tetragonal tin silicide (SnSi2) (#139) | DFT-LDA | density of states within about 0.2 eV of the Fermi level: 0.469 states/eV per atom | mean Fermi velocity: 11.79 10⁵ m/s
orthorhombic Nb3Mo3PtAl intermetallic (#25) | GGA-PBE | density of states within about 0.2 eV of the Fermi level: 1.109 states/eV per atom
TiTa2Si6 (C222) | GGA-PBEsol | density of states within about 0.2 eV of the Fermi level: 0.234 states/eV per atom
TaMoO4, sheet, -0.75% biaxial strain in its plane | GGA-PBEsol | density of states within about 0.2 eV of the Fermi level: 0.310 states/eV per atom | energy relative to the unstrained cell: 2.942 meV/atom | mean in-plane stress, positive in tension: -2.479 N/m
monoclinic hafnium tantalum palladium silicide (HfTaPd2Si4) (#6), (100) plane strained biaxially by -1% | r2SCAN meta-GGA | density of states within about 0.2 eV of the Fermi level: 0.303 states/eV per atom | energy relative to the unstrained cell: 2.402 meV/atom | mean in-plane stress, positive in tension: -2.414 GPa
orthorhombic tantalum vanadium nitride (TaVN2) (#38) | GGA-PBEsol | density of states within about 0.2 eV of the Fermi level: 0.110 states/eV per atom
tetragonal LiLaBi2 intermetallic (#129) | PW91 (remark: doubtful) | density of states within about 0.2 eV of the Fermi level: 0.264 states/eV per atom
trigonal Si3CGe2 (#156), (0001) plane strained biaxially by +1.5% | GGA-PBEsol (remark: doubtful) | density of states within about 0.2 eV of the Fermi level: 0.121 states/eV per atom
white tin (tin), (001) plane strained biaxially by -3% | TPSS | density of states within about 0.2 eV of the Fermi level: 0.441 states/eV per atom | mean Fermi velocity: 12.83 10⁵ m/s | energy relative to the unstrained cell: 20.58 meV/atom | mean in-plane stress, positive in tension: -4.238 GPa
orthorhombic zirconium titanium germanide (ZrTiGe2) (#38), +1.5% uniaxial deformation along [100], cell otherwise fixed | GGA-PBE | density of states within about 0.2 eV of the Fermi level: 0.485 states/eV per atom | energy relative to the unstrained cell: 1.836 meV/atom | uniaxial stress, positive in tension: 2.678 GPa
ReSeTe, sheet | DFT-LDA | density of states within about 0.2 eV of the Fermi level: 0.295 states/eV per atom
SnGe6Pb (Pm) | LAK (remark: doubtful) | density of states within about 0.2 eV of the Fermi level: 0.059 states/eV per atom